Calculated properties

Task: estimate the HISS result for S substituted for the threefold-coordinated N of a dangling bond backed by three Ga, near the Al₂O₃/GaN(0001) interface (interface 2 (Al₂O₃ on N-polar GaN(000-1)), 1.2 Å into the GaN) (remark: one site in one model; shallow levels aren't counted).
Answer: charge state stable throughout the band gap of GaN 0.00 e

Q: What does r²SCAN give for interstitial H near the interface of SiO2 on GaN(1-100) (1.3 Å into the GaN from interface 2, bonded to 1 N at charge +1, bonded to 3 Ga at charge -1) (remark: one site in one model; shallow levels aren't counted)?
A: The charge state stable throughout the band gap of GaN is 1 e.